Calculated properties

Calculations on an O atom (neighbours Ga at 1.82 Å (which has 4 O), Zn at 1.97 Å (3 O), Zn at 2.02 Å (5 O); 2.73 Å from the defect) at an O vacancy holding one H (charge +1; as H on metal; the missing O was bonded to 1 In, 1 Ga and 1 Zn; nearest metals In at 1.7 Å, Ga at 2.1 Å, Zn at 2.2 Å, Zn at 2.8 Å and Ga at 3.0 Å) in InGaZnO$_4$ quenched into the amorphous state at 3 K ps⁻¹ with LAK on r²SCAN geometries (remark: such values missed their lab check; a learned potential made the glass) yield a ¹⁷O NMR quadrupolar coupling parameter C_Q of 3.18 MHz and an electric field gradient asymmetry parameter of 0.14.